First-principles data

Calculations on a (0001)-oriented surface of F6 Li1 Rh1 in R-3 (top layer a half-occupied layer of Li, then 3 F) with r2SCAN yield a vertical relaxation of surface lithium (negative towards the centre of the slab) of -2.12 Å.
With r²SCAN+rVV10, we obtain for simple cubic Po a NN Po–Po separation of 3.32 Å.